{"compound": "TiFe6Ge6", "space_group": "P6/mmm, #191", "system": "(0001) facet, 2 Ge termination above Ge", "method": "DFT (r2SCAN)", "work function [eV]": 5.03}
{"compound": "Y6Ag5Au", "space_group": "Cmmm, #65", "system": "(001) facet, Ag2Au termination above 3 Y", "method": "DFT (r2SCAN)", "work function [eV]": 4.09}